## Pt-Ni compound Pt₇Ni in Fm3̄m, (001)-plane biaxial strain: +2%
optB88-vdW results
remark: doubtful
net magnetization: 0.22 μB/atom

## V-Ru-Pt-Au compound VRuPtAu in Pmmm
OFR2 results
remark: doubtful
net magnetization: 0.12 μB/atom

## Co-Pd-Ag-In compound CoPdAg₂In in P3m1
r²SCAN results
net magnetization: 0.42 μB/atom

## zirconium vanadium tantalum nitride ZrV₂TaN₄ in P2/m
PBEsol results
remark: doubtful: the run may have ended in a false, metastable or unconverged electronic or spin state
net magnetization: 0.04 μB/atom

## Ti-Co-Ni compound TiCo₂Ni in P4/mmm
LDA results
net magnetization: 0.40 μB/atom

## nickel tin fluoride NiSnF₆ in R3̄
HSE06 results
net magnetization: 0.25 μB/atom

## OsNO₂F₆ in Cmmm, at a pressure of 6 GPa
MS1 results
net magnetization: 0.30 μB/atom

## cesium osmium fluoride CsOsF₆ in R3̄m
HSE06 results
net magnetization: 0.38 μB/atom

## Cs2MoF5 in P4/mmm, -0.75% biaxial strain in the (001) plane
r²SCANh results
remark: not the ground state
net magnetization: 0.38 μB/atom

## Co-Cu compound CoCu₈ in I4/mmm
r²SCAN results
net magnetization: 0.20 μB/atom

## zinc manganese telluride ZnMn₃Te₄ in R3m
r²SCAN results
remark: not the ground state
net magnetization: 1.88 μB/atom

## Fe-Pd-Cu-Pt compound Fe₂Pd₄CuPt in Cmmm, at a pressure of 4 GPa
r²SCAN results
net magnetization: 1.00 μB/atom

## Co2MnNiB2 in Fmm2, +2.25% shear strain between [001] and [100]
HSE06 results
net magnetization: 1.16 μB/atom

## Fe-Al compound Fe₇Al₂ in P3̄m1, (0001)-plane biaxial strain: +3.6%
PBEsol results
net magnetization: 1.68 μB/atom

## Y-Co-Ni-Pd compound Y₆Co₄NiPd in I4/mmm, +1.2% axial strain in the [100] direction
r²SCAN results
net magnetization: 0.19 μB/atom

## MnRuAuAl in F-43m
AM05 results
net magnetization: 1.04 μB/atom